GGA-PBEsol run on tetragonal ordered Hf0.5Ti0.5Ga2 (I-4m2, #119), Hg dopant on a Ga site (next to 6 Ga, 2 Hf and 4 Ti), substitution level 1/16 finished: DOS within ~0.4 eV of EF = 0.370 states/eV per atom
GGA-PBEsol run on SrPd2As2 (I4/mmm) finished: DOS within ~0.4 eV of EF = 0.452 states/eV per atom
GGA-PBEsol run on hexagonal hafnium nitride (HfN) (P63/mmc, #194), neutral Hf vacancy defect, 36-site supercell (remark: doubtful: the average over energy may be far from the value at the Fermi level itself, and can even change the other way) finished: DOS within ~0.4 eV of EF = 0.243 states/eV per atom
GGA-PBE run on cubic Hf4CN3 (Pm-3m, #221), neutral Hf vacancy defect (next to 6 N), 32-site supercell finished: DOS within ~0.4 eV of EF = 0.219 states/eV per atom
GGA-PBEsol run on orthorhombic SrCu2O3 (Pmmn, #59) finished: DOS within ~0.4 eV of EF = 0.307 states/eV per atom
LDA run on tetragonal ordered Ba0.5Sr0.5NbO3 (I4/mmm, #139), In dopant on a Nb site, substitution level 1/6 finished: DOS within ~0.4 eV of EF = 0.191 states/eV per atom
r²SCAN+rVV10 run on NbW2Mo (P2/m), under +1% of biaxial strain in the (001) plane (on the ordered crystal's own axes) finished: DOS within ~0.4 eV of EF = 0.415 states/eV per atom
GGA-PBEsol run on tetragonal scandium nitride (ScN) (I4/mmm, #139), O dopant on a N site, -1% (001) epitaxial strain, dopant fraction 1/16 finished: DOS within ~0.4 eV of EF = 0.069 states/eV per atom
revPBE run on W2Mo2Ge3Si5 (Amm2) finished: DOS within ~0.4 eV of EF = 0.164 states/eV per atom
r²SCAN run on trigonal Hf2ZrCN2 (P-3m1, #164), neutral N vacancy defect, 24-site supercell finished: DOS within ~0.4 eV of EF = 0.264 states/eV per atom
GGA-PBEsol run on cubic ordered Zn0.25Cd0.75O (Pm-3m, #221) (remark: doubtful) finished: DOS within ~0.4 eV of EF = 0.052 states/eV per atom
GGA-PBE run on hexagonal BaSn5 (P6/mmm, #191), Ge dopant on a Sn site (4-fold site), 3.33% Ge doping finished: DOS within ~0.4 eV of EF = 0.464 states/eV per atom